First-principles data

* Ta2Nb2C3 (R3m), neutral Nb vacancy (6-fold site), 28-atom cell: DFT-PBE density of states within about 0.4 eV of the Fermi level 0.408 states/eV per atom
* rock-salt TiC (Fm-3m): DFT-r2SCAN density of states within about 0.4 eV of the Fermi level 0.138 states/eV per atom
* Ti2CoNiSi8 (Cmmm), Sc substituting for Ti, 1 in 4: DFT-PBE density of states within about 0.4 eV of the Fermi level 0.385 states/eV per atom
* In2NP (R3m), S substituting for N, 1 in 7: DFT-PBEsol density of states within about 0.4 eV of the Fermi level 0.094 states/eV per atom
* LaNi2B2C (I4/mmm), neutral La vacancy, 30-atom cell: LAK density of states within about 0.4 eV of the Fermi level 0.290 states/eV per atom
* Co1 Pd1 (R$\bar{3}$m): DFT-PBEsol density of states within about 0.4 eV of the Fermi level 1.180 states/eV per atom, spin polarisation near the Fermi level -70.38 %, largest spin moment on one atom 1.891 μB [experimental value: Co1 Pd1 (phase not stated): ordered moment = 2 μB (for Co, neutron diffraction)]
* Ge1 Ni3 Pt1 Si1 (P3m1), Pd-on-Pt substitution (PdPt) (10-fold site), 16.7% Pd-doped: DFT-r2SCAN density of states within about 0.4 eV of the Fermi level 0.454 states/eV per atom
* VNbCN (P3m1): rev-vdW-DF2 density of states within about 0.4 eV of the Fermi level 0.506 states/eV per atom
* Zr2Ge2SeS (P4mm), Ge_Zr⁰ (next to 4 Ge, 4 S and 1 Se), supercell of 24 atoms: DFT (LDA) density of states within about 0.4 eV of the Fermi level 0.165 states/eV per atom
* C3 Hf1 Ta2 (C2/m), Nb-on-Ta substitution (NbTa), on 1 of 10 sublattice sites: DFT-r2SCAN density of states within about 0.4 eV of the Fermi level 0.261 states/eV per atom
* C1 Hf1 N1 Ti1 (P4/mmm), Nb-on-Ti substitution (NbTi), on 1 of 8 sublattice sites: DFT-PBE density of states within about 0.4 eV of the Fermi level 0.300 states/eV per atom
* ordered Hf$_{0.5}$Ti$_{0.5}$Si (Pmn2$_{1}$): DFT-PBEsol density of states within about 0.4 eV of the Fermi level 0.349 states/eV per atom
* ordered Sn$_{0.5}$Si$_{0.5}$Ge$_{2}$Pb (Amm2): DFT (LDA) density of states within about 0.4 eV of the Fermi level 0.154 states/eV per atom
* Ba1 P1 Pt1 (P2$_{1}$3), neutral P monovacancy (VP), 24-atom supercell: DFT-r2SCAN density of states within about 0.4 eV of the Fermi level 0.388 states/eV per atom
* Cd2AuAg (Fm-3m): AM05 density of states within about 0.4 eV of the Fermi level 0.233 states/eV per atom
* TiTaAlC (P-3m1), neutral Ta vacancy, 32-atom cell: DFT-r2SCAN density of states within about 0.4 eV of the Fermi level 0.346 states/eV per atom
* C1 N2 Ta2 W1 (Amm2): DFT-PBE (remark: doubtful) density of states within about 0.4 eV of the Fermi level 0.140 states/eV per atom
* Mo1 N3 W2 (P1): DFT-PBE density of states within about 0.4 eV of the Fermi level 0.545 states/eV per atom
* hexagonal VB$_{2}$, neutral interstitial N (N$_\text{i}$), 24-atom supercell: DFT-r2SCAN density of states within about 0.4 eV of the Fermi level 0.367 states/eV per atom
* Hf1 O4 W1 (Pc): LAK density of states within about 0.4 eV of the Fermi level 0.316 states/eV per atom
* Sr2CuAsO6 (Fm-3m), neutral O interstitial, 40-atom cell: DFT-PBE density of states within about 0.4 eV of the Fermi level 0.411 states/eV per atom
* MoPtNi (Imm2), neutral Mo-on-Ni antisite, 27-atom cell: RPBE density of states within about 0.4 eV of the Fermi level 0.725 states/eV per atom
* B4 C4 La1 Y1 (P4/m): DFT-PBEsol density of states within about 0.4 eV of the Fermi level 0.186 states/eV per atom, shear modulus (Hill average) 121.8 GPa, Young's modulus (Hill average) 297.4 GPa, highest zone-centre vibration of the computed cell 1323 cm⁻¹, energy of mixing from YB2C2 and LaB2C2 in the P4/mbm structure 17.11 meV/atom, Poisson's ratio (Hill average) 0.221
* Ga3 Mg1 (P6$_{3}$/mmc), Cd-on-Mg substitution (CdMg), on 1 of 6 sublattice sites: SCAN density of states within about 0.4 eV of the Fermi level 0.387 states/eV per atom